{"compound": "reaction of ScCl2(H2O)–NHSc(OH)2(H2O) (model compound for ScN) with HF and the H3O⁺ ion that cleaves the Sc–N linkage in water", "system": "3 further explicit waters, etchant at 1 mol/L, its parts already together, a path on which the metal first binds the new group", "method": "PBE0-D3(BJ)/SMD//B3LYP-D4", "remark": "this method missed its lab check; includes the metal's uptake of water; the metal may hold too few waters; forms with a further bridge, which can be much lower, were left out", "Gibbs energy of the reactant complex relative to the separated reactants (25 °C) [kJ/mol]": -144.3, "Gibbs energy of the first transition state relative to the separated reactants (Sc-F forms, 25 °C) [kJ/mol]": -107.5, "Gibbs energy of the intermediate relative to the separated reactants (with the bond whole and a new group other than water on the metal, 25 °C) [kJ/mol]": -171.7, "Gibbs energy of the product complex relative to the separated reactants (25 °C) [kJ/mol]": -239.4}
{"compound": "the aqueous cleavage of the Si-N bond of Si(NH2)F2-NHSiH3 (a cluster model of silicon nitride) by water (helped by NH3)", "system": "3 further explicit waters, etchant at 1 mol/L, associative path", "method": "ωB97M-V/SMD//B3LYP-D4", "remark": "this method missed its lab check", "Gibbs energy of the reactant complex relative to the separated reactants (25 °C) [kJ/mol]": 29.6, "Gibbs energy of the first transition state relative to the separated reactants (Si-O forms and H transfer, 25 °C) [kJ/mol]": 41.3, "Gibbs energy of the first intermediate relative to the separated reactants (adduct, 25 °C) [kJ/mol]": -7.2, "Gibbs energy of the second transition state relative to the separated reactants (H transfer, 25 °C) [kJ/mol]": -3.2, "Gibbs energy of the second intermediate relative to the separated reactants (adduct, 25 °C) [kJ/mol]": -27.2, "Gibbs energy of the third transition state relative to the separated reactants (Si-O forms, 25 °C) [kJ/mol]": 10.5}
{"compound": "aqueous-phase Si–N bond scission by F⁻/NH4⁺ in the SiN_x model cluster Si(NH2)(OH)2-NHSiH3", "system": "3 further explicit waters, etchant at 1 mol/L, its parts already together, associative path", "method": "r2SCAN-D4/SMD//B3LYP-D4", "remark": "this method missed its lab check", "Gibbs energy of the reactant complex relative to the separated reactants (25 °C) [kJ/mol]": 9.0, "Gibbs energy of the first transition state relative to the separated reactants (Si-F forms, 25 °C) [kJ/mol]": 36.2, "Gibbs energy of the first intermediate relative to the separated reactants (adduct, 25 °C) [kJ/mol]": 22.2, "Gibbs energy of the second transition state relative to the separated reactants (H transfer, 25 °C) [kJ/mol]": 30.7, "Gibbs energy of the second intermediate relative to the separated reactants (adduct, 25 °C) [kJ/mol]": 13.9, "Gibbs energy of the third transition state relative to the separated reactants (Si-N breaks and H transfer, 25 °C) [kJ/mol]": 20.6}
{"compound": "aqueous reaction Zn(OH)(H2O)2-OSn(OH)3 + HF (Zn-O scission, cluster model of In, Ga, Zn or Sn oxide, e.g. IGZO, ITO)", "system": "3 further explicit waters, etchant at 1 mol/L, a path on which the metal first binds the new group", "method": "ωB97M-V/SMD//B3LYP-D4", "remark": "this method missed its lab check; includes the metal's uptake of water; the metal may hold too few waters; forms with a further bridge, which can be much lower, were left out", "Gibbs energy of the reactant complex relative to the separated reactants (25 °C) [kJ/mol]": -112.4, "Gibbs energy of the first transition state relative to the separated reactants (Zn-F forms, 25 °C) [kJ/mol]": -99.5, "Gibbs energy of the intermediate relative to the separated reactants (with the bond whole and a new group other than water on the metal, 25 °C) [kJ/mol]": -121.9, "Gibbs energy of the second transition state relative to the separated reactants (Zn-O breaks, 25 °C) [kJ/mol]": -80.0, "Gibbs energy of the product complex relative to the separated reactants (25 °C) [kJ/mol]": -98.6}
{"compound": "the aqueous cleavage of the Si-H bond of Si(SiH3)3-H (a cluster model of silicon) by HF2⁻", "system": "no further explicit waters, etchant at 1 mol/L, associative path", "method": "PBE0-D3(BJ)/SMD//B3LYP-D4", "remark": "this method missed its lab check; with so few waters the separated reactants lie too high, so the etchant seems too reactive", "Gibbs energy of the reactant complex relative to the separated reactants (25 °C) [kJ/mol]": 31.1, "Gibbs energy of the first transition state relative to the separated reactants (Si-F forms, 25 °C) [kJ/mol]": 80.6, "Gibbs energy of the intermediate relative to the separated reactants (adduct, 25 °C) [kJ/mol]": 55.4, "Gibbs energy of the second transition state relative to the separated reactants (Si-H breaks and H transfer, 25 °C) [kJ/mol]": 77.4, "Gibbs energy of the product complex relative to the separated reactants (25 °C) [kJ/mol]": -22.5}
{"compound": "aqueous H2O2–NH3 oxidation of the Si–H bond of Si(GeH3)3–H as a molecular model of SiGe", "system": "3 further explicit waters, etchant at 1 mol/L, its parts already together, multistep oxidation", "method": "ωB97M-V/SMD//B3LYP-D4", "remark": "this method missed its lab check", "Gibbs energy of the reactant complex relative to the separated reactants (25 °C) [kJ/mol]": 26.7, "Gibbs energy of the first transition state relative to the separated reactants (Si-O forms, 25 °C) [kJ/mol]": 65.6, "Gibbs energy of the intermediate relative to the separated reactants (adduct, 25 °C) [kJ/mol]": 52.2, "Gibbs energy of the product complex relative to the separated reactants (25 °C) [kJ/mol]": -378.4}
{"compound": "Ti-N bond breaking by aqueous HCl etchant on surface-oxidized Ti nitride (surface cluster model TiF3-NHTi(OH)3)", "system": "3 further explicit waters, etchant at 1 mol/L, its parts already together, a path on which the metal first binds the new group", "method": "LC-ωPBE-D3(BJ)/SMD//B3LYP-D4", "remark": "this method missed its lab check; includes the metal's uptake of water; the metal may hold too few waters; forms with a further bridge, which can be much lower, were left out", "Gibbs energy of the reactant complex relative to the separated reactants (25 °C) [kJ/mol]": -91.5, "Gibbs energy of the first transition state relative to the separated reactants (Ti-Cl forms, 25 °C) [kJ/mol]": -60.7, "Gibbs energy of the intermediate relative to the separated reactants (with the bond whole and a new group other than water on the metal, 25 °C) [kJ/mol]": -88.6, "Gibbs energy of the second transition state relative to the separated reactants (Ti-N breaks, 25 °C) [kJ/mol]": -46.4, "Gibbs energy of the product complex relative to the separated reactants (25 °C) [kJ/mol]": -148.4}
{"compound": "water-induced Si–Si bond scission in the SiH2(SiH3)-SiH3 cluster model of silicon in aqueous solution", "system": "4 further explicit waters, in pure water, direct path with no adduct", "method": "DLPNO-CCSD(T)/CBS//B3LYP-D4 plus ωB97M-V/SMD solvation", "remark": "this method missed its lab check", "Gibbs energy of the reactant complex relative to the separated reactants (25 °C) [kJ/mol]": 29.6, "Gibbs energy of the transition state relative to the separated reactants (Si-O forms, Si-Si breaks and 4 H transfers, 25 °C) [kJ/mol]": 148.8, "Gibbs energy of the product complex relative to the separated reactants (25 °C) [kJ/mol]": -33.9}
{"compound": "NH4⁺-assisted cleavage by F⁻ of the Si–O bond in a Si(OSiH3)(OH)2-OH cluster representing SiO2 in water", "system": "3 further explicit waters, etchant at 1 mol/L, its parts already together, associative path", "method": "r2SCAN-D4/SMD//B3LYP-D4", "remark": "this method missed its lab check", "Gibbs energy of the reactant complex relative to the separated reactants (25 °C) [kJ/mol]": 3.0, "Gibbs energy of the first transition state relative to the separated reactants (Si-F forms, 25 °C) [kJ/mol]": 39.8, "Gibbs energy of the first intermediate relative to the separated reactants (adduct, 25 °C) [kJ/mol]": 19.5, "Gibbs energy of the second transition state relative to the separated reactants (2 H transfers, 25 °C) [kJ/mol]": 36.4, "Gibbs energy of the second intermediate relative to the separated reactants (adduct, 25 °C) [kJ/mol]": 42.3, "Gibbs energy of the third transition state relative to the separated reactants (Si-O breaks and H transfer, 25 °C) [kJ/mol]": 49.6}
{"compound": "the aqueous cleavage of the Ge-Si bond of GeH(SiH3)2-SiH3 (a cluster model of SiGe) by NH2O⁻", "system": "3 further explicit waters, etchant at 1 mol/L, direct path with no adduct", "method": "PBE0-D3(BJ)/SMD//B3LYP-D4", "remark": "this method missed its lab check", "Gibbs energy of the reactant complex relative to the separated reactants (25 °C) [kJ/mol]": 32.7, "Gibbs energy of the intermediate relative to the separated reactants (with the bond broken and a new group on the center, 25 °C) [kJ/mol]": 124.2, "Gibbs energy of the second transition state relative to the separated reactants (Ge-O forms and H transfer, 25 °C) [kJ/mol]": 142.2, "Gibbs energy of the product complex relative to the separated reactants (25 °C) [kJ/mol]": 59.3}
{"compound": "aqueous cleavage of the Si-Si bond of Si(OH)3-SiH2BH3⁻ (a cluster model of boron-doped silicon) by water", "system": "3 further explicit waters, in pure water, associative path", "method": "ωB97M-V/SMD//B3LYP-D4", "remark": "this method missed its lab check", "Gibbs energy of the reactant complex relative to the separated reactants (25 °C) [kJ/mol]": 10.4, "Gibbs energy of the first transition state relative to the separated reactants (Si-O forms and 2 H transfers, 25 °C) [kJ/mol]": 112.4, "Gibbs energy of the intermediate relative to the separated reactants (adduct, 25 °C) [kJ/mol]": 109.1, "Gibbs energy of the second transition state relative to the separated reactants (Si-Si breaks and H transfer, 25 °C) [kJ/mol]": 159.7, "Gibbs energy of the product complex relative to the separated reactants (25 °C) [kJ/mol]": -99.9}
{"compound": "aqueous H2O2–HCl oxidation of the Si–H bond of Si(GeH3)3–H as a molecular model of SiGe", "system": "3 further explicit waters, etchant at 1 mol/L, its parts already together, one-step oxidation", "method": "LC-ωPBE-D3(BJ)/SMD//B3LYP-D4", "remark": "this method missed its lab check", "Gibbs energy of the reactant complex relative to the separated reactants (25 °C) [kJ/mol]": 21.8, "Gibbs energy of the transition state relative to the separated reactants (Si-O forms, H-O forms, Si-H breaks, O-O breaks and H transfer, 25 °C) [kJ/mol]": 158.0, "Gibbs energy of the product complex relative to the separated reactants (25 °C) [kJ/mol]": -397.0}
{"compound": "rupture of the Si–N linkage of the SiF2-NH moiety in a ring-shaped silicon nitride model cluster, SiF2NH(SiH2NH), by HF in water", "system": "3 further explicit waters, etchant at 1 mol/L, associative path", "method": "PBE0-D3(BJ)/SMD//B3LYP-D4", "remark": "this method missed its lab check", "Gibbs energy of the reactant complex relative to the separated reactants (25 °C) [kJ/mol]": 26.9, "Gibbs energy of the first transition state relative to the separated reactants (Si-F forms and H transfer, 25 °C) [kJ/mol]": 33.2, "Gibbs energy of the first intermediate relative to the separated reactants (adduct, 25 °C) [kJ/mol]": 15.7, "Gibbs energy of the second intermediate relative to the separated reactants (adduct, 25 °C) [kJ/mol]": -71.8, "Gibbs energy of the product complex relative to the separated reactants (25 °C) [kJ/mol]": -127.1}
{"compound": "the aqueous cleavage of the Si-N bond of SiF3-NHSi(NH2)3 (a cluster model of silicon nitride) by water", "system": "3 further explicit waters, in pure water, associative path", "method": "r2SCAN-D4/SMD//B3LYP-D4", "remark": "this method missed its lab check", "Gibbs energy of the reactant complex relative to the separated reactants (25 °C) [kJ/mol]": 5.8, "Gibbs energy of the first intermediate relative to the separated reactants (adduct, 25 °C) [kJ/mol]": 0.7, "Gibbs energy of the second intermediate relative to the separated reactants (adduct, 25 °C) [kJ/mol]": -43.3, "Gibbs energy of the third transition state relative to the separated reactants (H transfer, 25 °C) [kJ/mol]": -0.4, "Gibbs energy of the third intermediate relative to the separated reactants (adduct, 25 °C) [kJ/mol]": -25.5, "Gibbs energy of the fourth transition state relative to the separated reactants (Si-N breaks and H transfer, 25 °C) [kJ/mol]": -14.2}
{"compound": "oxidation of the Si–Si bond in the silicon cluster model SiH2(SiH3)-SiH3 by HO2⁻ in aqueous solution", "system": "2 further explicit waters, etchant at 1 mol/L, multistep oxidation", "method": "DLPNO-CCSD(T)/CBS//B3LYP-D4 plus ωB97M-V/SMD solvation", "remark": "this method missed its lab check", "Gibbs energy of the reactant complex relative to the separated reactants (25 °C) [kJ/mol]": 33.5, "Gibbs energy of the intermediate relative to the separated reactants (with the bond whole, 25 °C) [kJ/mol]": 29.4, "Gibbs energy of the second transition state relative to the separated reactants (Si-O forms, Si-Si breaks, O-O breaks and H transfer, 25 °C) [kJ/mol]": 49.3, "Gibbs energy of the product complex relative to the separated reactants (25 °C) [kJ/mol]": -498.3}
{"compound": "Si-H cleavage, SiH2(GeH3)-H cluster for SiGe, HF with H3O⁺, aqueous", "system": "3 further explicit waters, etchant at 1 mol/L, its parts already together, direct path with no adduct", "method": "DLPNO-CCSD(T)/CBS//B3LYP-D4 plus ωB97M-V/SMD solvation", "remark": "this method missed its lab check", "Gibbs energy of the reactant complex relative to the separated reactants (25 °C) [kJ/mol]": 33.4, "Gibbs energy of the transition state relative to the separated reactants (Si-F forms, Si-H breaks and 3 H transfers, 25 °C) [kJ/mol]": 108.0, "Gibbs energy of the product complex relative to the separated reactants (25 °C) [kJ/mol]": -47.9}
{"compound": "B-O cleavage by aqueous OH⁻ etchant in a B(OH)2-OSi(OH)3 cluster model of BSG (borosilicate glass)", "system": "6 further explicit waters, etchant at 1 mol/L, associative path", "method": "LC-ωPBE-D3(BJ)/SMD//B3LYP-D4", "remark": "this method missed its lab check", "Gibbs energy of the reactant complex relative to the separated reactants (25 °C) [kJ/mol]": -27.9, "Gibbs energy of the first transition state relative to the separated reactants (B-O forms, 25 °C) [kJ/mol]": 5.9, "Gibbs energy of the first intermediate relative to the separated reactants (adduct, 25 °C) [kJ/mol]": -3.1, "Gibbs energy of the second transition state relative to the separated reactants (2 H transfers, 25 °C) [kJ/mol]": -0.5, "Gibbs energy of the second intermediate relative to the separated reactants (adduct, 25 °C) [kJ/mol]": -36.8, "Gibbs energy of the third transition state relative to the separated reactants (B-O breaks, 25 °C) [kJ/mol]": 9.3}
{"compound": "the aqueous cleavage of the Ta-O bond of TaO(OH)2-OTaO(OH)2 (a cluster model of Ta2O5) by HF2⁻", "system": "6 further explicit waters, etchant at 1 mol/L, a path on which the metal first binds the new group", "method": "ωB97M-V/SMD//B3LYP-D4", "remark": "this method missed its lab check; includes the metal's uptake of water; the metal may hold too few waters; forms with a further bridge, which can be much lower, were left out", "Gibbs energy of the reactant complex relative to the separated reactants (25 °C) [kJ/mol]": -113.1, "Gibbs energy of the first transition state relative to the separated reactants (Ta-F forms, 25 °C) [kJ/mol]": -70.8, "Gibbs energy of the first intermediate relative to the separated reactants (with the bond whole and a new group other than water on the metal, 25 °C) [kJ/mol]": -133.7, "Gibbs energy of the second transition state relative to the separated reactants (Ta-F forms and 2 H transfers, 25 °C) [kJ/mol]": -94.3, "Gibbs energy of the second intermediate relative to the separated reactants (with the bond whole and a new group other than water on the metal, 25 °C) [kJ/mol]": -172.0, "Gibbs energy of the third transition state relative to the separated reactants (H transfer, 25 °C) [kJ/mol]": -129.1}
{"compound": "the aqueous cleavage of the Zn-Se bond of Zn(OH)(H2O)2-SeH (a cluster model of ZnSe) by OH⁻", "system": "3 further explicit waters, etchant at 1 mol/L, hydrolysis", "method": "r2SCAN-D4/SMD//B3LYP-D4", "remark": "this method missed its lab check; includes the metal's uptake of water; the metal may hold too few waters", "Gibbs energy of the reactant complex relative to the separated reactants (25 °C) [kJ/mol]": -39.6, "Gibbs energy of the transition state relative to the separated reactants (Zn-O forms and Zn-Se breaks, 25 °C) [kJ/mol]": 5.1, "Gibbs energy of the product complex relative to the separated reactants (25 °C) [kJ/mol]": -3.4}
{"compound": "NH4⁺-assisted cleavage by F⁻ of the Si–O bond in a Si(OH)F2-OSi(OH)3 cluster representing SiO2 in water", "system": "3 further explicit waters, etchant at 1 mol/L, its parts already together, associative path", "method": "LC-ωPBE-D3(BJ)/SMD//B3LYP-D4", "remark": "this method missed its lab check", "Gibbs energy of the reactant complex relative to the separated reactants (25 °C) [kJ/mol]": -2.4, "Gibbs energy of the first transition state relative to the separated reactants (Si-F forms, 25 °C) [kJ/mol]": 21.1, "Gibbs energy of the first intermediate relative to the separated reactants (adduct, 25 °C) [kJ/mol]": -22.0, "Gibbs energy of the second transition state relative to the separated reactants (Si-O forms, 25 °C) [kJ/mol]": 18.6, "Gibbs energy of the second intermediate relative to the separated reactants (adduct, 25 °C) [kJ/mol]": 7.9, "Gibbs energy of the third transition state relative to the separated reactants (3 H transfers, 25 °C) [kJ/mol]": 38.7}
{"compound": "Si–Ge bond cleavage in Si(GeH3)2(OH)-GeH3 (a cluster model of SiGe) by NH2O⁻ in aqueous solution", "system": "3 further explicit waters, etchant at 1 mol/L, associative path", "method": "r2SCAN-D4/SMD//B3LYP-D4", "remark": "this method missed its lab check", "Gibbs energy of the reactant complex relative to the separated reactants (25 °C) [kJ/mol]": -26.7, "Gibbs energy of the first transition state relative to the separated reactants (Si-O forms and H transfer, 25 °C) [kJ/mol]": 13.5, "Gibbs energy of the first intermediate relative to the separated reactants (adduct, 25 °C) [kJ/mol]": -9.1, "Gibbs energy of the second intermediate relative to the separated reactants (with the bond broken and a new group on the center, 25 °C) [kJ/mol]": -11.5, "Gibbs energy of the third transition state relative to the separated reactants (H transfer, 25 °C) [kJ/mol]": -13.2, "Gibbs energy of the product complex relative to the separated reactants (25 °C) [kJ/mol]": -79.7}
{"compound": "the aqueous cleavage of the Mo-O bond of MoO2(OH)-OMoO2OH (a cluster model of MoO3) by water", "system": "4 further explicit waters, in pure water, hydrolysis", "method": "r2SCAN-D4/SMD//B3LYP-D4", "remark": "this method missed its lab check; includes the metal's uptake of water; the metal may hold too few waters; forms with a further bridge, which can be much lower, were left out", "Gibbs energy of the reactant complex relative to the separated reactants (25 °C) [kJ/mol]": -17.1, "Gibbs energy of the transition state relative to the separated reactants (Mo-O breaks, 25 °C) [kJ/mol]": -0.3, "Gibbs energy of the product complex relative to the separated reactants (25 °C) [kJ/mol]": -0.6}
{"compound": "Ta-N bond breaking by aqueous HCl etchant on surface-oxidized Ta nitride (surface cluster model TaO(OH)2-NHTaO(OH)2)", "system": "3 further explicit waters, etchant at 1 mol/L, its parts already together, a path on which the metal first binds the new group", "method": "ωB97M-V/C-PCM//B3LYP-D4", "remark": "this method missed its lab check; includes the metal's uptake of water; the metal may hold too few waters; forms with a further bridge, which can be much lower, were left out", "Gibbs energy of the reactant complex relative to the separated reactants (25 °C) [kJ/mol]": -149.5, "Gibbs energy of the first transition state relative to the separated reactants (Ta-Cl forms, 25 °C) [kJ/mol]": -151.3, "Gibbs energy of the intermediate relative to the separated reactants (with the bond whole and a new group other than water on the metal, 25 °C) [kJ/mol]": -181.1, "Gibbs energy of the second transition state relative to the separated reactants (Ta-N breaks and H transfer, 25 °C) [kJ/mol]": -123.9, "Gibbs energy of the product complex relative to the separated reactants (25 °C) [kJ/mol]": -227.5}
{"compound": "Ge–Si oxidation by H2O2(aq) in SiGe modeled as the GeH2(SiH3)-SiH3 cluster", "system": "no further explicit waters, etchant at 1 mol/L, one-step oxidation", "method": "DLPNO-CCSD(T)/CBS//B3LYP-D4 plus ωB97M-V/SMD solvation", "remark": "this method missed its lab check", "Gibbs energy of the reactant complex relative to the separated reactants (25 °C) [kJ/mol]": 27.6, "Gibbs energy of the transition state relative to the separated reactants (Ge-O forms, Si-O forms, Ge-Si breaks and O-O breaks, 25 °C) [kJ/mol]": 168.4, "Gibbs energy of the product complex relative to the separated reactants (25 °C) [kJ/mol]": -415.8}
{"compound": "Ge-H oxidation of Ge(GeH3)(OH)2-H (Ge cluster model) by H2O2(aq)", "system": "3 further explicit waters, etchant at 1 mol/L, multistep oxidation", "method": "r2SCAN-D4/SMD//B3LYP-D4", "remark": "this method missed its lab check", "Gibbs energy of the reactant complex relative to the separated reactants (25 °C) [kJ/mol]": 10.7, "Gibbs energy of the intermediate relative to the separated reactants (adduct, 25 °C) [kJ/mol]": 66.3, "Gibbs energy of the second transition state relative to the separated reactants (H-O forms, Ge-H breaks and O-O breaks, 25 °C) [kJ/mol]": 101.2, "Gibbs energy of the product complex relative to the separated reactants (25 °C) [kJ/mol]": -365.5}
{"compound": "cleavage of the Ge-H bond of Ge(SiH3)3-H (a cluster model of SiGe) by OH⁻ with N(CH3)4⁺ in aqueous solution", "system": "3 further explicit waters, etchant at 1 mol/L, its parts already together, direct path with no adduct", "method": "LC-ωPBE-D3(BJ)/SMD//B3LYP-D4", "remark": "this method missed its lab check", "Gibbs energy of the reactant complex relative to the separated reactants (25 °C) [kJ/mol]": 27.0, "Gibbs energy of the intermediate relative to the separated reactants (with the bond broken and a new group on the center, 25 °C) [kJ/mol]": 120.1, "Gibbs energy of the product complex relative to the separated reactants (25 °C) [kJ/mol]": 25.5}
{"compound": "Si(CH3)(OH)2–OSiH3 + HF2⁻(aq) (Si–O cleavage, low-k SiCOH cluster model)", "system": "1 further explicit water, etchant at 1 mol/L, associative path", "method": "ωB97M-V/C-PCM//B3LYP-D4", "remark": "this method missed its lab check; with so few waters the separated reactants lie too high, so the etchant seems too reactive", "Gibbs energy of the reactant complex relative to the separated reactants (25 °C) [kJ/mol]": 7.4, "Gibbs energy of the first transition state relative to the separated reactants (Si-F forms, 25 °C) [kJ/mol]": 55.4, "Gibbs energy of the intermediate relative to the separated reactants (adduct, 25 °C) [kJ/mol]": 41.5, "Gibbs energy of the second transition state relative to the separated reactants (Si-O breaks and H transfer, 25 °C) [kJ/mol]": 51.0, "Gibbs energy of the product complex relative to the separated reactants (25 °C) [kJ/mol]": 8.5}
{"compound": "the aqueous cleavage of the Al-N bond of Al(OH)2(H2O)-NH2 (a cluster model of AlN) by OH⁻", "system": "3 further explicit waters, etchant at 1 mol/L, hydrolysis", "method": "r2SCAN-D4/SMD//B3LYP-D4", "remark": "this method missed its lab check; includes the metal's uptake of water; the metal may hold too few waters", "Gibbs energy of the reactant complex relative to the separated reactants (25 °C) [kJ/mol]": -19.9, "Gibbs energy of the transition state relative to the separated reactants (Al-N breaks, 25 °C) [kJ/mol]": -12.5, "Gibbs energy of the product complex relative to the separated reactants (25 °C) [kJ/mol]": -30.8}
{"compound": "Ga–As oxidation by Cl2(aq) in GaAs modeled as the Ga(OH)2(H2O)-AsH2 cluster", "system": "3 further explicit waters, etchant at 1 mol/L, multistep oxidation", "method": "PBE0-D3(BJ)/SMD//B3LYP-D4", "remark": "this method missed its lab check; includes the metal's uptake of water; the metal may hold too few waters", "Gibbs energy of the reactant complex relative to the separated reactants (25 °C) [kJ/mol]": -2.6, "Gibbs energy of the intermediate relative to the separated reactants (with the bond whole and no new group other than water on the metal after the oxidant has split, 25 °C) [kJ/mol]": -205.1, "Gibbs energy of the second transition state relative to the separated reactants (Ga-Cl forms and Ga-As breaks, 25 °C) [kJ/mol]": -192.6, "Gibbs energy of the product complex relative to the separated reactants (25 °C) [kJ/mol]": -294.2}
{"compound": "the aqueous cleavage of the Si-O bond of Si(OH)3-OB(OH)3⁻ (a cluster model of borosilicate glass) by two HF", "system": "3 further explicit waters, etchant at 1 mol/L, its parts already together, associative path", "method": "LC-ωPBE-D3(BJ)/SMD//B3LYP-D4", "remark": "this method missed its lab check", "Gibbs energy of the reactant complex relative to the separated reactants (25 °C) [kJ/mol]": -9.7, "Gibbs energy of the first transition state relative to the separated reactants (Si-F forms, 25 °C) [kJ/mol]": 34.6, "Gibbs energy of the first intermediate relative to the separated reactants (adduct, 25 °C) [kJ/mol]": 27.7, "Gibbs energy of the second transition state relative to the separated reactants (H transfer, 25 °C) [kJ/mol]": 52.0, "Gibbs energy of the second intermediate relative to the separated reactants (adduct, 25 °C) [kJ/mol]": 4.4, "Gibbs energy of the third transition state relative to the separated reactants (Si-O breaks, 25 °C) [kJ/mol]": 17.0}
{"compound": "aqueous HF2⁻ etching of the Si–Si bond in Si(NH2)3-SiH3, a cluster model of Si-rich nitride", "system": "3 further explicit waters, etchant at 1 mol/L, associative path", "method": "LC-ωPBE-D3(BJ)/SMD//B3LYP-D4", "remark": "this method missed its lab check", "Gibbs energy of the reactant complex relative to the separated reactants (25 °C) [kJ/mol]": 21.8, "Gibbs energy of the first transition state relative to the separated reactants (Si-F forms, 25 °C) [kJ/mol]": 31.2, "Gibbs energy of the first intermediate relative to the separated reactants (adduct, 25 °C) [kJ/mol]": -19.6, "Gibbs energy of the second transition state relative to the separated reactants (Si-F forms, 25 °C) [kJ/mol]": 47.5, "Gibbs energy of the second intermediate relative to the separated reactants (adduct, 25 °C) [kJ/mol]": 16.3, "Gibbs energy of the third transition state relative to the separated reactants (Si-Si breaks, 25 °C) [kJ/mol]": 52.2}
{"compound": "reaction of NbO(OH)2–ONbO(OH)2 (model compound for Nb2O5) with HF and the H3O⁺ ion that cleaves the Nb–O linkage in water", "system": "3 further explicit waters, etchant at 1 mol/L, its parts already together, a path on which the metal first binds the new group", "method": "ωB97M-V/C-PCM//B3LYP-D4", "remark": "this method missed its lab check; a structure keeps a stray imaginary mode; includes the metal's uptake of water; the metal may hold too few waters; forms with a further bridge, which can be much lower, were left out", "Gibbs energy of the reactant complex relative to the separated reactants (25 °C) [kJ/mol]": -76.3}